Calculated properties

Experimentally, TiC (Fm-3m) has a shear modulus of 186 GPa (single crystal, 298 K), a Young's modulus of 470 GPa (fcc), a Poisson's ratio of 0.19 (face centered cubic), a C11 of 500 GPa (cubic, single crystal, 298 K) and a C12 of 113 GPa (cubic, single crystal, 298 K). According to revPBE, cubic titanium(IV) carbide has an isotropic shear modulus of 174 GPa, an isotropic Young's modulus of 422 GPa, an isotropic Poisson's ratio of 0.210, an elastic constant C11 of 490 GPa, an elastic constant C12 of 119 GPa and an elastic constant C13 of 119 GPa. According to B3LYP, L12 ThRh3 has a net magnetic moment of 0.00 μB per atom. Experiment gives CdGeP2 (I-42d) a band gap of 1.8 eV (chalcopyrite, 298 K). According to an optimally tuned hybrid with spin-orbit coupling, cadmium germanium diphosphide chalcopyrite (r2SCAN-optimized structure) has a theoretical least direct gap of 1.57 eV. Experiment gives Pb3O4 (P42/mbc) a band gap of 2.14 eV (red lead). According to HSEsol, tetragonal lead tetroxide has a theoretical band gap of 2.16 eV.